Relaxed structures from a DFT study of the aqueous cleavage of the In-N bond of [In(OH)3-NH2]⁻ (a cluster model of InN in an alkali) by water; 3 further explicit waters, hydrolysis

They can include metastable forms and fragments. Learned potentials proposed many of the starting structures.

The products' complex (13 H, 1 In, 1 N and 7 O atoms, charge -1, singlet), relaxed in B3LYP-D4 in a continuum of water:
22
pbc="F F F"
O 0.018 -0.784 1.318
In 0.095 1.282 0.865
O 0.841 1.979 2.741
O -1.682 2.384 0.974
N -2.603 -1.299 -0.886
O -0.785 0.666 -1.206
O 1.759 -0.152 -2.136
O 1.3 -2.297 -0.416
O 1.73 1.853 -0.348
H 0.331 -0.915 2.225
H 1.749 1.662 2.86
H -1.699 2.853 1.821
H -0.037 0.291 -1.721
H -3.085 -1.183 0.009
H 2.089 -2.651 0.02
H -1.471 -0.08 -1.111
H 1.698 -0.957 -1.571
H 1.904 0.589 -1.485
H -2.145 -2.213 -0.853
H -3.328 -1.359 -1.605
H 2.486 2.074 0.216
H 0.834 -1.744 0.287
